Simulation summary

PBEsol gives LaIrP (P63/mmc) (remark: doubtful: the average over energy may be far from the value at the Fermi level itself, and can even change the other way) a DOS near E_F (about ±0.2 eV) of 0.836 states/eV per atom.
HSE06 gives hcp hafnium (P6₃/mmc, hexagonal) ((101̄0) biaxial strain, ε = +0.5%) a DOS near E_F (about ±0.2 eV) of 0.496 states/eV per atom, a mean carrier speed at the Fermi energy of 5.472 10⁵ m/s, an E_strain of 0.659 meV per atom and a ⟨σ_∥⟩ (tension positive) of 1.079 GPa.
r²SCAN+SOC predicts that tetragonal HfZrIn (P4/nmm, tetragonal) has a DOS near E_F (about ±0.2 eV) of 0.834 states/eV per atom.
rev-vdW-DF2 gives orthorhombic LaZrC (Pmmn, orthorhombic) a DOS near E_F (about ±0.2 eV) of 0.894 states/eV per atom.
LDA predicts that tetragonal VAu (P4/nmm, tetragonal) (16 GPa) has a DOS near E_F (about ±0.2 eV) of 1.377 states/eV per atom, a mean carrier speed at the Fermi energy of 2.040 10⁵ m/s and a maximum local spin moment of 0.000 μB.
rev-vdW-DF2 predicts that monoclinic WVSiGe₃ (Cm, monoclinic) has a DOS near E_F (about ±0.2 eV) of 0.376 states/eV per atom.
PBEsol predicts that B19 MoRh has a DOS near E_F (about ±0.2 eV) of 0.771 states/eV per atom and a mean carrier speed at the Fermi energy of 5.168 10⁵ m/s.
rVV10 gives 1T-vanadium ditelluride (+6.75% shear deformation between [11̄00] and [112̄0]) a DOS near E_F (about ±0.2 eV) of 0.685 states/eV per atom, a mean carrier speed at the Fermi energy of 2.398 10⁵ m/s, a spin polarization near the Fermi level of 63.84 %, a maximum local spin moment of 1.373 μB, an E_strain of 3.902 meV per atom and a shearing stress of 0.972 GPa.
r²SCAN+D3(BJ)-ATM gives tetragonal Y₂ScInO (P4/mmm, tetragonal) a DOS near E_F (about ±0.2 eV) of 0.682 states/eV per atom.
HSE06 predicts that monoclinic Ti₂HfMoC₄ (P2/m, monoclinic) has a DOS near E_F (about ±0.2 eV) of 0.309 states/eV per atom.
LDA gives orthorhombic tantalum disilicide (Cmcm, orthorhombic) (in the unit cell of HfSi₂) a DOS near E_F (about ±0.2 eV) of 0.444 states/eV per atom.
TM gives cubic In₃Li (Pm3̄m, cubic) (in the unit cell of In₃Ga) (remark: doubtful: the k-mesh, or the interpolation on it, may be too coarse) a DOS near E_F (about ±0.2 eV) of 0.441 states/eV per atom and a mean carrier speed at the Fermi energy of 10.80 10⁵ m/s.